First-principles data

Crystal & Symmetry & Functional & Result & observed \\
\hline
Sc$_3$Zr$_2$Ag & No. 123 & DFT-r2SCAN & intraband plasma frequency 3.28 eV; rms electron group velocity at E$_F$ 2.92 ×10⁵ m/s; ρλ 14.7 ×10⁻¹⁶ Ω m²; plasma frequency along the direction where it is lowest 2.65 eV; plasma frequency along the direction where it is highest 3.55 eV; ρλ along the most favorable axis 12.8 ×10⁻¹⁶ Ω m² & - \\
Mg$_9$GaSn$_2$ & No. 123 & DFT-r2SCAN & DOS at E$_F$ with SOC 0.32 per eV per atom & - \\
P2Se & P21/m & r2SCAN+rVV10 & hole density-of-states effective mass 0.51 m₀; effective valence band density of states (300 K) 9e+18 cm^-3; E(VB) − E(VB−1) 0.93 eV & - \\
Rb2Ac2ZrS6 & C2/m & r2SCAN+rVV10 & V$_{zz}$(Zr) -1.77 ×10²¹ V/m²; EFG asymmetry parameter η at the Zr site 0.05; magnitude of C$_Q$(Zr) 7.54 MHz; highest zero-field quadrupole resonance frequency of the Zr nuclei 2.26 MHz & - \\
Ag$_2$SbCl$_8$ & No. 12 & r2SCAN+rVV10 & intraband plasma frequency 1.44 eV; rms electron group velocity at E$_F$ 3.77 ×10⁵ m/s; ρλ 89.6 ×10⁻¹⁶ Ω m²; plasma frequency along the direction where it is lowest 0.08 eV; plasma frequency along the direction where it is highest 2.48 eV; ρλ along the most favorable axis 30.1 ×10⁻¹⁶ Ω m² & - \\
Y$_{12}$Ge$_5$S$_{28}$ & No. 1 & DFT-r2SCAN & energy above hull (E$_{hull}$) 14 meV atom⁻¹; E$_{coh}$ per atom 5.09 eV/atom; crystallographic density D$_x$ 3.99 g/cc & Y6Ge2.5S14 (alloy, hexagonal, P63): density = 4.046 g/cm³ (calculated from X-ray cell) \\
FeRh$_5$Cu$_2$ & No. 139 & DFT-r2SCAN & bulk modulus B$_0$ 225 GPa & - \\
Ti$_2$Ni$_3$Si$_4$ & No. 64 & DFT-r2SCAN & N(E$_F$) 0.42 per eV per atom & - \\
V$_2$RhPt$_5$ & No. 55 & DFT-r2SCAN & calculated bandgap energy 0.00 eV & - \\
KLiCrCl$_6$ & No. 5 & r2SCAN+U+rVV10 & conduction-band density-of-states effective mass 6.0 m₀; CB effective density of states at 300 K 3.7e+20 cm^-3; energy of the next same-spin conduction band above the lowest conduction band 2.28 eV; spin splitting between the conduction band edges 2.68 eV; hole effective mass m$_h$* 6.7 m₀; hole density-of-states effective mass 5.0 m₀ & - \\
Bi$_2$MgTe$_4$ & No. 166 & r2SCAN+rVV10 & effective mass of electrons in the (001) plane 0.21 m₀; effective electron mass in the c direction 0.34 m₀ & - \\
MnP$_4$O$_{12}$ & No. 14 & r2SCAN+U & opposite-spin valence band edge below the VBM 0.01 eV; CBM offset between the two spin channels 1.12 eV & - \\